First-principles data

| Crystal | Symmetry | System | Functional | Result | observed |
|---|---|---|---|---|---|
| Mg4GeSiO8 | P3m1 | +1.6% uniaxial strain along [0001] | HSE06@PBE | theoretical smallest direct gap 5.789 eV | - |
| thortveitite-type Lu2Si2O7 | - | -2.4% axial strain in the [100] direction | GGA-PBEsol | lowest optical phonon at the zone centre (negative if imaginary) 90.38 cm⁻¹; mean electronic relative permittivity 3.317; long-wavelength refractive index (mean over directions) 1.821 | Lu2Si2O7 (C2/m): refractive index 1.74 (Ce-doped) |
| rock-salt AgCl | Fm-3m | ε_biax = -3% in the (110) plane | TASK | theoretical band gap 2.35 eV | unstrained AgCl (face-centred cubic, Fm-3m): band gap 3.3 eV |
| LaPd2P2 | I4/mmm | - | GGA-PBE | density of states within about 0.2 eV of the Fermi level 0.287 states/eV per atom | - |